Computed values

* amorphous Ta2O5 with 4.7 OH per nm², Cl atom (in Cl3Ta; bonded to Ta; accepting an H bond from O; one of 3 alike) of the adsorbed product of the step O-H* + O-TaCl4* → (O)2TaCl3* + HCl (earlier: TaCl5 binds at O-H and loses Cl as HCl), coverage 0.79 per nm²: HSE06 ΔSCF on r2SCAN+rVV10 geometries (remark: its lab check passed, but had no case like this; one small patch, and a learned potential made the glass; the surface is metastable, as it has a lower form; the product may have lower forms) Cl 2p3/2 binding energy (referenced to the vacuum level of the adsorbate-free surface, calibrated to one measured line) 202.60 eV
* the gas-phase dissociative electron attachment e⁻ + Co(iPr-amd)2 → Co(iPr-amd) + iPr-amd⁻, iPr-amd: N,N'-diisopropylacetamidinato: B2GP-PLYP-D3(BJ)//ωB97X-D3(BJ) (remark: not checked against measurements; spin-contaminated; an electronic state is unsure) thermochemical threshold at 0 K 2.81 eV